Crystal  Case  Method  Remark  Standard Gibbs energy change at 25 °C [kJ/mol]
aqueous conversion of [Cd(C3H3N2)(H2O)5]⁺ (octahedral, singlet, ligand bound by 1 ring N) to [Cd(C3H4N2)(OH)(H2O)3]⁺ (square pyramidal, singlet, ligand bound by 1 ring N, protonated at ring N)  balanced by liquid water; ligand, in any protonation state: pyrazole  LC-ωPBE-D3(BJ)/SMD//B3LYP-D4 with no outer waters  not checked against measurements  -5.9